DFT results

Compound; Symmetry; Method; Remark; Result
BaMn2N2; I4/mmm; r²SCAN; -; atomic volume 14.6 Å^3/atom
CaYTl; P63/mmc; r²SCAN; -; formation energy per atom -0.39 eV per atom
Cs4I3Br; Pmm2; HSE; -; "theoretical lowest direct bandgap 4.62 eV; density 2.91 g/cc; energy relative to competing phases 48 meV atom⁻¹"
U5ON3; P3m1; r²SCAN; -; "density 15.31 g/cc; cohesive energy 6.49 eV per atom; N(E_F) 0.843 per eV per atom"
Ba2MnTiO6; R-3m; r²SCAN; -; formation energy per atom -3.00 eV per atom
LiCdI3; P3m1; r2SCAN+rVV10; -; magnetization M 0.00 μB per atom
LuPd2Si2(103) surface; I4/mmm; r²SCAN; -; work function Φ 4.25 eV
HoAg2In; Fm-3m; r²SCAN; 4f moments left out; magnetization M 0.00 μB per atom